Simulation summary

Compound	Symmetry	Case	Method	Remark	Classical (Franck-Condon) emission energy for radiative electron capture at charge +1 [eV]	Vertical optical transition energy for electron ionization at q = 0 [eV]
β-Ga2O3	No. 12	substitutional manganese on the gallium site, on the Ga site with 6 O neighbours at a mean 2.00 Å, net spin 3 μB at charge +1 and 4 μB at charge 0	HSE06	such energies were too low in their lab check	0.74	3.34